Computed values

Within RPBE at r2SCAN's lattice, the phosphorus-phosphorus pair (P_Si–P_Si) in beta-Si3N4 [P63/m] (charge state -2, C1 symmetry) (remark: further local modes may be missing) is found to have a length of the shortest P–N bond at the defect center of 1.544 angstrom.